TiNbCN (space group P3m1), Mo substituting for Ti, 1 in 9 / PBE / mean density of states in a window of roughly ±0.4 eV centred on EF 0.344 states/eV per atom
B2 NiMn / WC / mean density of states in a window of roughly ±0.4 eV centred on EF 0.750 states/eV per atom / spin polarisation of the electronic states near the Fermi level -42.12 % / largest atomic spin magnetic moment 3.356 Bohr magnetons
VCoPd3Ni3 (space group P-4m2) / PW91 / mean density of states in a window of roughly ±0.4 eV centred on EF 1.321 states/eV per atom / spin polarisation of the electronic states near the Fermi level -49.84 % / largest atomic spin magnetic moment 1.882 Bohr magnetons
monoclinic Hf₃Zr₂CN₄ (space group Cm, No. 8), neutral Hf vacancy (site 2 of 3), 30-atom simulation cell / LDA / mean density of states in a window of roughly ±0.4 eV centred on EF 0.215 states/eV per atom
cubic Nb₃As (space group Pm3̄n, No. 223) / PBE / mean density of states in a window of roughly ±0.4 eV centred on EF 0.557 states/eV per atom
HfFeSi (space group Pnma) / r²SCAN / mean density of states in a window of roughly ±0.4 eV centred on EF 0.406 states/eV per atom
MnFePd3Ni3 (space group Pmmm) / PBEsol / mean density of states in a window of roughly ±0.4 eV centred on EF 0.747 states/eV per atom / spin polarisation of the electronic states near the Fermi level -28.18 % / largest atomic spin magnetic moment 3.634 Bohr magnetons
tetragonal Ti₂CN (space group I4₁/amd, No. 141), As incorporated on the N sublattice, 1 of 8 replaced / PBE / mean density of states in a window of roughly ±0.4 eV centred on EF 0.327 states/eV per atom